At the GLLB-SC level, BaFCl (P4/nmm, #129) shows a direction-averaged hole mass m$_{h}$ (harmonic mean) of 1.703 m₀.